Computed values

With r²SCAN, we obtain for C replacing Si adjacent to interstitial F in α-quartz silica (μ_tot(q = +1) = 0 μB, μ_tot(q = 0) = 1 μB) (remark: the same atoms are lower as another defect; it has rearranged away from the named sites; one vibration describes it poorly; from an extrapolated curve; such values missed their lab check) a Huang Rhys factor (charge +1, from the geometry of charge 0) of 82 and a Huang Rhys factor (charge 0, from the geometry of charge +1) of 320.
With r²SCAN, we obtain for wurtzite GaN co-doped with Ca (8.33% of cation sites) and Nb (4.17% of cation sites) (stress-free, Ga42Ca4Nb2N48 SQS supercell, one configuration, monodomain) (remark: not checked against measurements) an elastic constant C11 of 304 GPa, an elastic constant C12 of 126 GPa, an elastic constant C13 of 106 GPa, an elastic constant C33 of 309 GPa and an elastic constant C44 of 82 GPa.
Calculations on an O atom (in C2F3O2; bonded to C, and to 2 Y of the surface) of the adsorbed product of the step OH* + CF3COOH → O2CCF3* + H2O on OH-terminated bixbyite Y2O3(111) with a bridging OH density of 3.1 nm⁻² (θ = 0.52 nm⁻²) with r2SCAN on r2SCAN+rVV10 geometries (remark: the product may have lower forms) yield a Bader charge of O (ground state) of -1.27 e, a Bader charge of O (with the core hole, counting its charge) of -0.74 e and an adsorbate's gain of Bader electrons with the core hole (which overstates the charge transfer) of 0.23.
With r²SCAN, we obtain for an O atom (bonded to 1 In and 3 Zn at 1.95 to 2.48 Å) in amorphous In-Ga-Zn oxide (In:Ga:Zn = 1:1:4) (defect-free, quenched sample 6) (remark: such values missed their lab check; a learned potential made the glass) a quadrupole coupling C_Q of ¹⁷O of -1.78 MHz and a field-gradient asymmetry η of 0.42.
With LAK on r2SCAN geometries, we obtain for an O atom (bonded to 4 In; 3.09 Å from the defect) at an O vacancy holding one H (charge +1; as H on metal; the missing O was bonded to 2 In and 2 Zn; nearest metals Zn at 1.7 Å, In at 2.0 Å, In at 2.6 Å, Zn at 2.8 Å and Zn at 3.0 Å) in amorphous In-Ga-Zn-O (In:Ga:Zn = 5:1:6) (remark: such values missed their lab check; a learned potential made the glass; the sign means little, as η is near 1) a quadrupole coupling C_Q of ¹⁷O of -1.78 MHz.
Calculations on substitutional N on the O site in amorphous Ga-Zn-O (Ga:Zn = 1:1) (in place of an O atom that was bonded to two Ga (1.85, 1.89 Å) and two Zn (2.12, 2.25 Å)) with DD-PBE0 (remark: a learned potential made the glass; not checked against measurements, and a related check on crystals missed; one site in one model) yield a transition level below conduction band (+1/-1) of 2.13 eV and a transition level above valence band (+1/-1) of 1.97 eV.
With RPBE on rescaled r2SCAN geometries, we obtain for the Co_Cu-H_i pair in copper (Cu) (Fm-3m) (separated by 3.99 Å, 1 host atom adjacent to both, 6 Cu around H, 108-site supercell) (remark: not checked against measurements) a binding energy (positive if they attract) of 0.018 eV.
Calculations on an O vacancy with added 2 H near the interface of Al2O3 on Ga-terminated GaAs(001) (0.1 Å into the amorphous Al2O3 from interface 1, the upper cation-terminated (001) face of GaAs against Al2O3) with HSE06 (remark: one site in one model; one charge is only metastable; includes a wider rearrangement of the stack; this method missed its lab check) yield a transition level above valence band of GaAs (+2/+1) of 1.72 eV and a transition level above valence band of GaAs (0/-2) of 1.34 eV.
Calculations on an O atom (bonded to 3 Al at 1.85 to 1.96 Å; 2.8 Å from the defect's centre; 6.0 Å into the amorphous Al2O3 from the interface) at an O vacancy (charge 0; 3.8 Å into the amorphous Al2O3 from the interface) in a stack of Al2O3-covered Si(001) with PBEsol ΔSCF on HSE06 geometries (remark: atoms' shifts narrowly missed their lab check; one small model of the interface; includes a wider rearrangement of the stack) yield a core-level O 1s binding-energy shift (relative to the mean line inside the amorphous Al2O3 without the defect) of 0.72 eV, an initial-state part of the O 1s shift (relative to the mean line inside the amorphous Al2O3 without the defect) of 1.20 eV and a final-state (screening) part of the O 1s shift (relative to the mean line inside the amorphous Al2O3 without the defect) of -0.48 eV.
Calculations on the gas-phase abstraction ZrF4 + SiCl3 → ZrF3 + SiCl3F with PW6B95-D3(BJ)//ωB97X-D3(BJ) (remark: the same calculation in ωB97M-V missed its lab check on activation energies) yield an activation enthalpy at 298 K (from separated reactants, doublet path) of 15.0 kJ/mol.
Calculations on initially bare bixbyite In2O3(111), after replacing 5.1 O per nm² by 2 F each (1.78 nm² cell) with HSE06//r2SCAN+rVV10 (remark: a rebuilt layer, which a real surface needn't reach) yield a shift of the vacuum level from the unmodified surface (against the potential deep in the slab) of 0.75 eV.
With r2SCAN on r2SCAN+rVV10 geometries, we obtain for a surface Pt atom (bonded to 9 Pt, and to C of the adsorbate; 0.2 Å above the adsorbate-free surface's top heavy atom; one of 3 alike) beside the adsorbed product of the step CCTBA → CO* + C11H10Co2O5* (CCTBA dissociates at its Co-C bond) on bare (111)-oriented platinum surface (θ = 0.94 nm⁻²) (remark: the program warned about the relaxation's electronic state; the product may have lower forms) a Bader charge of Pt (ground state) of -0.01 e, a Bader charge of Pt (with the core hole, counting its charge) of 0.05 e and a range of the initial-state Pt 4f7/2 shifts over the like atoms (highest less lowest) of 0.08 eV.
With harmonic transition-state theory on optB88-vdW//rev-vdW-DF2, we obtain for the reaction Co(iPr-dad)2* → Co(CH3CH(CH3)NCHCNCH(CH3)CH3)(iPr-dad)* + H* on Si-terminated CoSi2(111) precovered with 4.0 CH3 per nm² (1.49 nm² cell, iPr-dad: 1,4-diisopropyl-1,4-diazabutadiene) (remark: the same calculation in rev-vdW-DF2 missed its lab check on clean surfaces' barriers; the layer rearranges into a higher form than its reference, and a lower one may exist; may be too fast, as any rise to the separated fragments isn't counted) a log10 of the forward rate constant in s⁻¹ (200 °C) of 5.7, a log10 of the forward rate constant in s⁻¹ (300 °C) of 6.9 and a log10 of the forward rate constant in s⁻¹ (400 °C) of 7.7.
Calculations on the transition state of the gas-phase ligand exchange Co(EtCp)2 + AlH3 → CoH(EtCp) + AlH2(EtCp) (doublet PES, step 1 of 2) with ωB97X-D3(BJ) yield a magnitude of the imaginary frequency of 304 cm-1, a Co-Al distance (additional bond between the two reactants) of 2.87 Å, a Co-Al Mayer bond order (additional bond between the two reactants) of 0.16, a total Hirshfeld charge on the first reactant's atoms of 0.27 e and a net spin population on the first reactant's atoms of 0.99.
Calculations on P on Si's site with added H near the interface of nitrided SiO2 on the polar faces of 4H-SiC (depth 3.3 Å into 4H-SiC measured from interface 1, the (0001) Si face of 4H-SiC facing nitrided SiO2) with r²SCAN (remark: one site in one model; the passivant doesn't stay bonded at the defect; the same calculation in HSE06 missed its lab check) yield a transition level above valence band of 4H-SiC (+1/0) of 1.16 eV.
With PBEsol, we obtain for Co_Al substitutional defect at the coincidence-site interface of Al3Sc(111) and TiN(111), the latter Ti-terminated (one impurity atom per 0.87 nm², near-coincidence match of 1:4 surface cells, in-plane rotation 0°, misfit accommodated by straining TiN -3.4% and -3.4%) (remark: not checked against measurements; an idealized interface, with no sites tried inside the TiN) a segregation energy from a substitutional site in bulk Al3Sc (negative if bound) (most stable site) of 0.30 eV.
With HSE06, we obtain for vanadium replacing B in zinc-blende boron nitride a distance from the V atom to its nearest neighbour, N (charge +2) of 1.74 Å, a displacement of the V atom from the lattice site (charge +2) of 0.02 Å, a distance from the V atom to its nearest neighbour, N (charge +1) of 1.77 Å, a displacement of the V atom from the lattice site (charge +1) of 0.02 Å, a distance from the V atom to its nearest neighbour, N (charge 0) of 1.81 Å and a displacement of the V atom from the lattice site (charge 0) of 0.01 Å.
Calculations on antipolar Pbca-ZrO2 with 6.25% of the host cations replaced by calcium and 12.5% by niobium (zero pressure, one Zr26Nb4Ca2O64 SQS) with r2SCAN+rVV10 yield an effective coordination number of O of 3.3 and a mean bond length of O of 2.132 Å.
With ωB97M-V//ωB97X-D3(BJ), we obtain for the gas-phase dissociative ionization e⁻ + SePh2 → SePh + Ph⁺ + 2 e⁻ (remark: not checked against measurements) a thermochemical threshold energy at 0 K of 11.12 eV.
Calculations on an N atom (in C9H17N2Zr; bonded to 2 C and Zr, and to Zn of the surface; one of 2 alike) of the adsorbed product of the step O-H* + ZrCp(NMe2)3 → O-Zr(C5H5)(NMe2)2* + HNMe2 on hydroxylated wurtzite ZnO(0001), with 5.6 bridging OH per nm² (coverage 0.92 per nm²) with r2SCAN ΔSCF on r2SCAN+rVV10 geometries (remark: not checked against measurements; the slab has an unscreened polarization field; the product may have lower forms) yield a core-level N 1s binding-energy shift (relative to N bonded to 2 C and Zr in gaseous ZrCp(NMe2)3, a mean over 3 such atoms) of -1.84 eV, an initial-state part of the N 1s shift (relative to N bonded to 2 C and Zr in gaseous ZrCp(NMe2)3, a mean over 3 such atoms) of -0.75 eV and a final-state (screening) part of the N 1s shift (relative to N bonded to 2 C and Zr in gaseous ZrCp(NMe2)3, a mean over 3 such atoms) of -1.09 eV.
With r2SCAN+rVV10//rev-vdW-DF2, we obtain for the elementary step C2H4_ad → 2 CH2_ad on Al-terminated Ni2Al3(10-11) (remark: the same calculation in rev-vdW-DF2 missed its lab check) an activation barrier from the adsorbed reactant of 1.78 eV and an energy of the transition state relative to the gas-phase reactant of 0.01 eV.
Calculations on an O atom (bonded to 1 In and 2 Ga; 3.51 Å from the defect) at an O vacancy (charge +2; the missing O was bonded to 1 Ga and 2 Zn; nearest metals Zn at 2.4 Å, Zn at 2.5 Å, Ga at 3.0 Å, Zn at 3.1 Å and Ga at 3.3 Å) in amorphous In-Ga-Zn-O (In:Ga:Zn = 1:1:2) with r²SCAN (remark: not checked against measurements; a learned potential made the glass; without the cell's charged background, about 0.2 eV higher per unit of positive charge; with the core hole its sign may differ) yield an initial-state O 1s binding-energy shift (relative to its element's mean in the defect-free film) of 0.85 eV and an initial-state O 1s binding-energy shift (relative to the same atom without the defect) of 0.33 eV.
With PBEsol, we obtain for the band of the Hf-Cl stretch of Cl bonded to Hf (one mode per cell) at the reacting site after the step O-H* + O-HfCl3* → (O)2HfCl2* + HCl (earlier: HfCl4 binds at O-H and loses Cl as HCl) on amorphous HfO2 with 6.7 OH per nm² (1.2 nm² cell) (remark: such values missed their lab check in r2SCAN+rVV10; one small patch, and a learned potential made the glass; the product may have lower forms; less sure, as it couples to atoms that were held) a harmonic wavenumber of 309 cm-1.
Calculations on monoclinic β-Ga2O3 (C2/m) with 8.33% of the Ga atoms replaced by Pb (3.2×10²¹ cm⁻³) (periodic neutral impurity centers of C_1h symmetry, 6 O in the first coordination shell, pristine r2SCAN lattice vectors, non-SOC calculation) with LAK on r2SCAN geometries (remark: not checked against measurements; its carriers are neither clearly free nor bound) yield a computed mean energy of the majority-spin Pb s level in the gap (above the valence band edge) of 2.27 eV, a computed bottom of the majority-spin Pb s level in the gap (above the valence band edge) of 1.76 eV, a computed top of the majority-spin Pb s level in the gap (above the valence band edge) of 2.45 eV, a filling of the majority-spin Pb s level in the gap of 98 % and a share on Pb of the majority-spin Pb s level in the gap of 38 %.